| Compound | System | Method | Remark | Initial-state O 1s binding-energy shift (relative to its element's mean in the defect-free film) [eV] | Initial-state O 1s binding-energy shift (relative to the same atom without the defect) [eV] |
|---|---|---|---|---|---|
| amorphous InGaZnO4 of low density (4.75 g/cm³) | O atom (bonded to 1 In, 1 Ga and 1 Zn; 2.76 Å from the defect) at an O vacancy holding two H (charge 0; as two H on metals; the missing O was bonded to 2 In, 1 Ga and 1 Zn; nearest metals In at 2.0 Å, Ga at 2.3 Å, In at 2.5 Å, Zn at 2.5 Å and Zn at 3.4 Å) | r²SCAN | not checked against measurements; a learned potential made the glass; with the core hole its sign may differ | -0.39 | 0.03 |